First-principles data

compound & symmetry & method & Debye sound velocity [km/s] & highest acoustic velocity v$_{max}$ over all propagation directions [km/s] & minimum sound velocity over all directions [km/s] & characteristic acoustic impedance of the polycrystalline material [MRayl] & Cahill–Watson–Pohl κ$_L$,min at room temperature [W m⁻¹ K⁻¹] \\
\hline
Tl$_2$CdSnSe$_4$ & No. 121 & r2SCAN+rVV10 & 1.61 & 3.31 & 1.33 & 19.2 & 0.33 \\